{"formula": "tetragonal ZrSi4C5", "sg": "I-4", "xc": "HSEsol", "calculated band gap [eV]": 2.59}
{"formula": "monoclinic cadmium zinc tungsten oxide (CdZn3W4O16)", "sg": "P2", "case": "(100) biaxial strain, ε = -1%", "xc": "hybrid DFT (HSE06)", "calculated smallest direct gap [eV]": 4.459}
{"formula": "rhombohedral GaAlPAs", "sg": "R3m", "xc": "DFT-PBEsol", "elastic Debye temperature [K]": 403.6}
{"formula": "rhombohedral ZrGe5N8", "sg": "R-3m", "xc": "PET-MAD-S 1.6+D3(BJ) (machine-learned potential)", "remark": "without LO-TO splitting", "top optical phonon [cm⁻¹]": 885}
{"formula": "orthorhombic W4SiGe7", "sg": "Imm2", "xc": "PET-OMAD-S (machine-learned potential)", "bulk modulus [GPa]": 190}
{"formula": "trigonal GaAl3N2As2", "sg": "P3m1", "case": "in the GaAl3N2P2 lattice", "xc": "DFT-PBEsol", "remark": "without LO-TO splitting", "top optical phonon [cm⁻¹]": 713}
{"formula": "orthorhombic Hf2ZrGa3Al6 intermetallic", "sg": "Fmmm", "case": "(001) biaxial strain, ε = +1.6%", "xc": "DFT (r2SCAN)", "lowest optical phonon at the zone centre (negative if imaginary) [cm⁻¹]": 65.32}
{"formula": "tetragonal hafnium zirconium oxide (Hf2Zr2O)", "sg": "P4/mmm", "xc": "SCAN", "volume [Å³ per atom]": 18.1}
{"formula": "Ga2AlIn2As5", "sg": "R3m", "xc": "r2SCAN+SOC", "energy of formation [eV per atom]": -0.44}
{"formula": "orthorhombic W2Ru5Ir intermetallic", "sg": "Amm2", "xc": "PET-OMAD-S (machine-learned potential)", "lowest optical phonon at the zone centre (negative if imaginary) [cm⁻¹]": 85.68}
{"formula": "tetragonal FeGa3 intermetallic", "sg": "P4_2/mnm", "xc": "hybrid DFT (HSE06)", "calculated band gap [eV]": 0.92}
{"formula": "Ag4Cd2InGa", "sg": "Cmmm", "xc": "DFT (LDA)", "remark": "doubtful: it includes the strain energy of another functional's geometry", "energy of formation [eV per atom]": 0.00}